DFT results

## an O vacancy near the interface of nitrided SiO2 on Si(001), 2.7 Å into the amorphous SiO2 from interface 1, at a site bonded to 2 Si
DFT-HSE06 results
remark: one site in one model; one charge is only metastable; this method missed its lab check; includes rebonding
vertical trap level E$_{T}$ − E$_{V}$(Si) for charge +1 → 0: 0.42 eV
reorganization energy in the final charge state, q = +1 → 0: 2.01 eV
mass-weighted distortion ΔQ (+1/0): 11.9 amu^½ Å